DFT results

When a defect pair of a vacancy on the germanium sublattice and fluorine in an interstitial position in zincblende Si0.5Ge0.5 (an ordered alloy, charge -2, spin 1/2, about Cs symmetry, nucleus: Ge with 4 Si at 2.40 to 2.43 Å, 4.13 Å from the atom with the most spin, mean of 2 alike) is calculated with r2SCAN on HSE06 geometries (remark: rough, as it's sensitive to the k-mesh; the isotropic part lacks core polarization), the isotropic ⁷³Ge hyperfine constant is -10.2 MHz and the anisotropic ⁷³Ge hyperfine coupling constant b (A∥ = a + 2b) is -1.49 MHz.
When a defect pair of a nitrogen-for-oxygen substitution and hydrogen in an interstitial position in rutile germanium oxide (charge +1, spin 1/2, about Cs symmetry, nucleus: Ge with 5 O at 1.82 to 2.05 Å and 1 N at 1.90 Å, 1.9 Å from the atom with the most spin, mean of 2 alike) is calculated with DD-PBE0 on HSE06 geometries (remark: the isotropic part lacks core polarization), the isotropic ⁷³Ge hyperfine constant is 21.4 MHz and the anisotropic ⁷³Ge hyperfine coupling constant b (A∥ = a + 2b) is 0.48 MHz.
When Ge on Si's site next to interstitial O in alpha-quartz SiO2 (space group P3221) (charge +2, spin 1, about C1 symmetry, nucleus: Ge with 4 O at 1.69 to 1.91 Å, part of the defect, 3.3 Å from the atom with the most spin) is calculated with DD-PBE0 on HSE06 geometries (remark: the isotropic part lacks core polarization), the isotropic ⁷³Ge hyperfine constant is 0.20 MHz and the anisotropic ⁷³Ge hyperfine coupling constant b (A∥ = a + 2b) is -0.07 MHz.
We ran HSE06 hybrid DFT on a single vacancy in germanium (at the measured lattice, charge -1, spin 1/2, about Cs symmetry, nucleus: Ge with 3 Ge at 2.48 to 2.57 Å, 3.49 Å from the atom with the most spin, mean of 2 alike) (remark: probably depends on the cell's size; sensitive to the k-mesh; the isotropic part lacks core polarization) and found that its isotropic ⁷³Ge hyperfine constant is -19.1 MHz and its anisotropic ⁷³Ge hyperfine coupling constant b (A∥ = a + 2b) is -1.28 MHz.
We ran r2SCAN on HSE06 geometries on a defect pair of a germanium-for-gallium substitution and a vacancy on the gallium sublattice in gallium mononitride (charge -1, spin 1/2, about Cs symmetry, nucleus: Ge with 4 N at 1.79 to 1.91 Å, part of the defect, 5.12 Å from the atom with the most spin) (remark: the isotropic part lacks core polarization) and found that its isotropic ⁷³Ge hyperfine constant is 0.14 MHz and its anisotropic ⁷³Ge hyperfine coupling constant b (A∥ = a + 2b) is -0.04 MHz.
When a defect pair of germanium at a substitutional site and carbon in an interstitial position in elemental silicon (charge +1, spin 1/2, about Cs symmetry, nucleus: Ge with 4 Si at 2.41 to 2.50 Å, part of the defect, 3.81 Å from the atom with the most spin) is calculated with HSE06 hybrid DFT (remark: sensitive to the k-mesh; the isotropic part lacks core polarization), the isotropic ⁷³Ge hyperfine constant is 0.98 MHz and the anisotropic ⁷³Ge hyperfine coupling constant b (A∥ = a + 2b) is -0.05 MHz.